RbNiO6I (space group P312) | r²SCAN (remark: doubtful) | hole mass (harmonic mean over directions) 4.220 m_e
Sb₄Ta₂O₁₁ (space group P1̄), +1.5% biaxial strain in the (001) plane | r²SCAN | hole mass (harmonic mean over directions) 2.259 m_e | energy relative to the unstrained cell 2.649 meV/atom | mean in-plane stress, positive in tension 1.998 GPa
Pb₄CdSe₂Te₃ (space group R3m) | LDA | hole mass (harmonic mean over directions) 0.557 m_e
Ca₂PbCl₆ (space group P3̄1c) | rev-vdW-DF2 | hole mass (harmonic mean over directions) 3.495 m_e | energy relative to the P-31m order with 67% unlike pairs -1.084 meV/atom
Sr₅N₂Se₂ (space group C2/m), +1.5% biaxial strain in the (001) plane | r²SCAN | hole mass (harmonic mean over directions) 1.662 m_e | energy relative to the unstrained cell 3.625 meV/atom | mean in-plane stress, positive in tension 1.492 GPa
AuAlS₂ (space group R3m) | LAK | hole mass (harmonic mean over directions) 0.661 m_e | median energy of the optical transitions 5.625 eV
C₈H₈BrNS₂ (space group P2₁) | r2SCAN+D3(BJ) (remark: doubtful) | hole mass (harmonic mean over directions) 5.980 m_e
NaTaO₂ (space group P6₃/mmc) | rMGGAC | hole mass (harmonic mean over directions) 0.684 m_e